Computed values

transition-state theory on r2SCAN+rVV10 run on single Zn adatom at an A-type step on Zn(0001) (remark: this method missed its lab check on barriers; only a scale, as the barrier is under 3 kT) finished: rate per path of hopping on the terrace (25 °C) = 4.1e+11 s⁻¹, rate per path of hopping on the terrace (100 °C) = 4.6e+11 s⁻¹, rate per path of hopping on the terrace (250 °C) = 5.4e+11 s⁻¹, rate per path of hopping on the terrace (400 °C) = 5.9e+11 s⁻¹
transition-state theory on PBEsol with r2SCAN+rVV10's prefactor run on a single Ti adatom at an A step (with a square microfacet) of Re(0001) (remark: the same calculation in r2SCAN+rVV10 missed its lab check on barriers) finished: rate per path of hopping on the terrace (25 °C) = 1.4e+10 s⁻¹, rate per path of hopping on the terrace (100 °C) = 3.9e+10 s⁻¹
transition-state theory on PBEsol run on single Ag adatom at a type-A step edge (square microfacet) of Hf(0001) (remark: the same calculation in r2SCAN+rVV10 missed its lab check on barriers; only a scale, as the barrier is under 3 kT) finished: rate per path of hopping on the terrace (250 °C) = 7.1e+10 s⁻¹, rate per path of hopping on the terrace (400 °C) = 1.4e+11 s⁻¹
transition-state theory on RPBE with r2SCAN+rVV10's prefactor run on single Mg adatom at a type-A step edge (square microfacet) of Ir(111) (remark: the same calculation in r2SCAN+rVV10 missed its lab check on barriers) finished: rate per path of hopping on the terrace (25 °C) = 4.7e+10 s⁻¹, rate per path of hopping on the terrace (100 °C) = 1.1e+11 s⁻¹
transition-state theory on r2SCAN+rVV10 run on Pd adatom at a close-packed Al(100) step (remark: this method missed its lab check on barriers) finished: rate per path of hopping on the terrace (25 °C) = 9.1e-08 s⁻¹, rate per path of hopping on the terrace (100 °C) = 0.00077 s⁻¹, rate per path of hopping on the terrace (250 °C) = 23 s⁻¹, rate per path of hopping on the terrace (400 °C) = 7000 s⁻¹
transition-state theory on RPBE run on single Mg adatom at a type-A step edge (square microfacet) of Co(0001) (remark: the same calculation in r2SCAN+rVV10 missed its lab check on barriers; only a scale, as the barrier is under 3 kT) finished: rate per path of hopping on the terrace (25 °C) = 6.3e+11 s⁻¹, rate per path of hopping on the terrace (100 °C) = 7.4e+11 s⁻¹, rate per path of hopping on the terrace (250 °C) = 8.8e+11 s⁻¹, rate per path of hopping on the terrace (400 °C) = 9.7e+11 s⁻¹
transition-state theory on RPBE with r2SCAN+rVV10's prefactor run on isolated Ni(ads) at step B (triangular microfacet) of Ag(111) (remark: the same calculation in r2SCAN+rVV10 missed its lab check on barriers; only a scale, as the barrier is under 3 kT) finished: rate per path of hopping on the terrace (25 °C) = 3.2e+11 s⁻¹, rate per path of hopping on the terrace (100 °C) = 4.7e+11 s⁻¹, rate per path of hopping on the terrace (250 °C) = 7.2e+11 s⁻¹, rate per path of hopping on the terrace (400 °C) = 9.1e+11 s⁻¹
transition-state theory on PBEsol run on Hf adatom at a close-packed Rh(100) step (remark: the same calculation in r2SCAN+rVV10 missed its lab check on barriers) finished: rate per path of hopping on the terrace (25 °C) = 1.2e-05 s⁻¹, rate per path of hopping on the terrace (100 °C) = 0.033 s⁻¹, rate per path of hopping on the terrace (250 °C) = 290 s⁻¹, rate per path of hopping on the terrace (400 °C) = 44000 s⁻¹
transition-state theory on r2SCAN+rVV10 with PBEsol's prefactor run on isolated Au(ads) at step B (triangular microfacet) of Ti(0001) (remark: this method missed its lab check on barriers; the program warned about an electronic state) finished: rate per path of hopping on the terrace (25 °C) = 1.2e+10 s⁻¹, rate per path of hopping on the terrace (100 °C) = 3.3e+10 s⁻¹
transition-state theory on RPBE with PBEsol's prefactor run on a single Mo adatom at a close-packed step of V(110) (remark: the same calculation in r2SCAN+rVV10 missed its lab check on barriers; the adatom is metastable, as it's lower once it enters or rearranges the surface) finished: rate per path of hopping on the terrace (25 °C) = 3e+08 s⁻¹, rate per path of hopping on the terrace (100 °C) = 1.8e+09 s⁻¹, rate per path of hopping on the terrace (250 °C) = 1.3e+10 s⁻¹, rate per path of hopping on the terrace (400 °C) = 4e+10 s⁻¹
transition-state theory on PBEsol run on single Ag adatom at a type-A step edge (square microfacet) of Pt(111) (remark: the same calculation in r2SCAN+rVV10 missed its lab check on barriers; only a scale, as the barrier is under 3 kT) finished: rate per path of hopping on the terrace (250 °C) = 8.5e+10 s⁻¹, rate per path of hopping on the terrace (400 °C) = 1.6e+11 s⁻¹
transition-state theory on RPBE run on single Fe adatom at a type-A step edge (square microfacet) of Ni(111) (remark: the same calculation in r2SCAN+rVV10 missed its lab check on barriers; only a scale, as the barrier is under 3 kT) finished: rate per path of hopping on the terrace (100 °C) = 1.7e+11 s⁻¹, rate per path of hopping on the terrace (250 °C) = 3.7e+11 s⁻¹, rate per path of hopping on the terrace (400 °C) = 5.6e+11 s⁻¹
transition-state theory on RPBE with r2SCAN+rVV10's prefactor run on a single Cr adatom at an A step (with a square microfacet) of Au(111) (remark: the same calculation in r2SCAN+rVV10 missed its lab check on barriers) finished: rate per path of hopping on the terrace (25 °C) = 2.9e+10 s⁻¹